First-principles data

* SbGaSe2S, atomically thin sheet, two layers, turned 180°, Se over Sb: PBE+D3(BJ) interlayer binding energy of the bilayer 0.344 J/m2
* Ge2SbBiSe5, atomically thin sheet, two layers, turned 180°, Se over a deeper Se: r²SCAN+rVV10 interlayer binding energy of the bilayer 0.297 J/m2
* ordered InSe0.5S0.5, atomically thin sheet, two layers, turned 180°, S over Se: r²SCAN+D3(BJ) interlayer binding energy of the bilayer 0.152 J/m2
* C, atomically thin sheet, two layers, parallel, C over a hollow: rev-vdW-DF2 interlayer binding energy of the bilayer 0.324 J/m2
* MoSTe, atomically thin sheet, two layers, parallel, S over a hollow: PBE+D3(BJ) interlayer binding energy of the bilayer 0.551 J/m2
* MoTe2, atomically thin sheet, two layers, turned 180°, Te over a hollow: rev-vdW-DF2 interlayer binding energy of the bilayer 0.299 J/m2
* ZrS2, sheet, two layers, parallel, S over Zr: PBE+D3(BJ) interlayer binding energy of the bilayer 0.342 J/m2
* Bi2Se2Te, atomically thin sheet, two layers, turned 180°, Se over Se: vdW-DF-cx interlayer binding energy of the bilayer 0.204 J/m2
* SbNbC2, atomically thin sheet, two layers, parallel, Sb over Nb: PET-OMat-S+D3(BJ) (machine-learned potential) interlayer binding energy of the bilayer 1.072 J/m2
* AsSbSe2Te, sheet, two layers, turned 180°, Se over As: PBE+D3(BJ) interlayer binding energy of the bilayer 0.406 J/m2
* BiSbSe3, atomically thin sheet, two layers, turned 180°, Se over a deeper Se: PET-OMat-S+D3(BJ) (machine-learned potential) interlayer binding energy of the bilayer 0.359 J/m2
* InS, sheet, two layers, parallel, S over S: PBE+D3(BJ) interlayer binding energy of the bilayer 0.179 J/m2
* GaSe, atomically thin sheet, two layers, parallel, Se over Se: r²SCAN+D3(BJ) interlayer binding energy of the bilayer 0.167 J/m2
* SnS2, atomically thin sheet, two layers, parallel, S over a deeper S: PBE+D3(BJ) interlayer binding energy of the bilayer 0.306 J/m2
* ScSbTe3, atomically thin sheet, two layers, turned 180°, Te over Sb: PBE+D3(BJ) interlayer binding energy of the bilayer 0.409 J/m2
* SnZnSe2, atomically thin sheet, two layers, parallel, Se over Zn: DFT (LDA) interlayer binding energy of the bilayer 0.272 J/m2
* HfSSe, atomically thin sheet, two layers, turned 180°, S over S: PET-MAD-S 1.6+D3(BJ) (machine-learned potential) interlayer binding energy of the bilayer 0.328 J/m2
* ScGe2SbS5, atomically thin sheet, two layers, parallel, S over Sc: r²SCAN+rVV10 interlayer binding energy of the bilayer 0.280 J/m2
* Bi2Te2S, atomically thin sheet, two layers, parallel, Te over S: r²SCAN+D3(BJ) interlayer binding energy of the bilayer 0.301 J/m2
* GeBi2Te4, sheet, two layers, turned 180°, Te over Te: DFT (LDA) interlayer binding energy of the bilayer 0.103 J/m2
* PtO2, atomically thin sheet, two layers, parallel, O over a deeper O: vdW-DF-C09 interlayer binding energy of the bilayer 0.676 J/m2
* ordered In0.5Ga0.5S0.5Se0.5, atomically thin sheet, two layers, parallel, Se over Ga: PBE+D3(BJ) interlayer binding energy of the bilayer 0.286 J/m2
* MoSSe, atomically thin sheet, two layers, turned 180°, S over a hollow: DFT (LDA) interlayer binding energy of the bilayer 0.270 J/m2
* PtSe2, atomically thin sheet, two layers, turned 180°, Se over a deeper Se: PET-OMat-S+D3(BJ) (machine-learned potential) interlayer binding energy of the bilayer 0.541 J/m2
* WSeTe, atomically thin sheet, two layers, turned 180°, Te over Se: PBE+D3(BJ) interlayer binding energy of the bilayer 0.390 J/m2
* SnBiSbTe4, sheet, two layers, parallel, Te over Bi: DFT (LDA) interlayer binding energy of the bilayer 0.279 J/m2
* ordered In0.5Ga0.5Te, atomically thin sheet, two layers, parallel, Te over Ga: PBEsol+D4 interlayer binding energy of the bilayer 0.348 J/m2
* MoS2, atomically thin sheet, two layers, turned 180°, S over a hollow: DFT (LDA) interlayer binding energy of the bilayer 0.332 J/m2
* MoSe2, atomically thin sheet, two layers, turned 180°, Se over a hollow: PET-OMat-S+D3(BJ) (machine-learned potential) interlayer binding energy of the bilayer 0.517 J/m2
* Bi2Se3, sheet, two layers, turned 180°, Se over Se: SevenNet-l3i5+D3(BJ) (machine-learned potential) interlayer binding energy of the bilayer 0.203 J/m2
* Sc2SeTe2, atomically thin sheet, two layers, parallel, Te over Se: PET-MAD-S 1.6+D3(BJ) (machine-learned potential) interlayer binding energy of the bilayer 0.220 J/m2
* WSTe, atomically thin sheet, two layers, parallel, S over Te: PET-OMAD-S+D3(BJ) (machine-learned potential) interlayer binding energy of the bilayer 0.733 J/m2